Calculated properties

thermal atomic layer deposition of TiSi on Si-terminated TiSi(210) (cell setting b < c < a) using Ti(C<sub>6</sub>H<sub>6</sub>)<sub>2</sub> followed by SiHCl<sub>3</sub> and then H<sub>2</sub>, doses: 10 Pa for 2 s then 100 Pa for 10 s then 100 Pa for 10 s, with 5 s purges by a mean-field microkinetic model on RPBE//rev-vdW-DF2 (worse than guessing on published processes) (remark: this model missed its lab check; the model has no sink for the precursor's carbon, so any that stays limits growth; some by-products' volatility is assumed; etching; that may be false, as this functional puts deposition too far uphill; etching may be this functional's error) => net growth per cycle (GPC) of Si at 400 °C -1.9 atoms/nm², net growth per cycle (GPC) of Ti at 400 °C -1.9 atoms/nm²
thermal ALD of Ti5Si3 on Si/Ti-terminated Ti5Si3(0001) from Ti(CH3CH(CH3)O)4, then SiH4, then H2, doses: 10 Pa for 2 s then 100 Pa for 10 s then 100 Pa for 10 s, with 5 s purges by a mean-field microkinetic model on optB88-vdW//rev-vdW-DF2 (worse than guessing on published processes) (remark: this model missed its lab check; the model has no sink for the precursor's carbon, so any that stays limits growth; no growth of Ti5Si3, with solid SiO2 favoured; that may be false, as this functional puts deposition too far uphill) => net growth per cycle (GPC) of Si at 300 °C 0.00 atoms/nm², net growth per cycle (GPC) of Ti at 300 °C 0.00 atoms/nm²
thermal ALD of TiSi2 on Si-terminated C49-TiSi2(021) (axes a < c < b) from Ti(N(CH3)2)3Cp, then SiH3Cl, doses: 10 Pa for 2 s then 100 Pa for 10 s, with 5 s purges by a mean-field microkinetic model on RPBE//rev-vdW-DF2 (worse than guessing on published processes) (remark: this model missed its lab check; the model has no sink for the precursor's carbon, so any that stays limits growth; saturation is unsure, as dense layers rebuild the surface; no growth of TiSi2; that may be false, as this functional puts deposition too far uphill) => net growth per cycle (GPC) of Si at 400 °C 0.013 atoms/nm², net growth per cycle (GPC) of Ti at 400 °C 0.00 atoms/nm²
thermal ALD of ZrSi2 on Si-terminated ZrSi2(021) (axes c < a < b) from ZrCp2Cl2, then SiCl4, then H2, doses: 10 Pa for 2 s then 100 Pa for 10 s then 100 Pa for 10 s, with 5 s purges by a mean-field microkinetic model on rev-vdW-DF2 (worse than guessing on published processes) (remark: this model missed its lab check; the model has no sink for the precursor's carbon, so any that stays limits growth; no growth of ZrSi2, with solid SiC favoured; that may be false, as this functional puts deposition too far uphill) => net growth per cycle (GPC) of Si at 100 °C 0.00 atoms/nm², net growth per cycle (GPC) of Zr at 100 °C 0.00 atoms/nm², net growth per cycle (GPC) of Si at 400 °C 0.21 atoms/nm², net growth per cycle (GPC) of Zr at 400 °C 0.10 atoms/nm²